Calculated properties

According to RPBE ΔSCF on r2SCAN+rVV10 geometries, a surface Ir atom (bonded to 9 Ir, and to Ir of the adsorbate; 1.2 Å below the adsorbate-free surface's top heavy atom; one of 3 alike) beside intact adsorbed (1,3-cyclohexadiene)(methylcyclopentadienyl)iridium on Ir(111), with a quarter layer of O in fcc hollows (2×2) (coverage 0.98 per nm²) (remark: its lab check passed, but had no case like this; partly dissociated, with a bond stretched by over 18%; a bond of the surface opens) has an Ir 4f7/2 BE (vs. E_F, one-point calibration to experiment) of 60.52 eV and an Ir 4f7/2 binding energy shift relative to the substrate peak of -0.29 eV.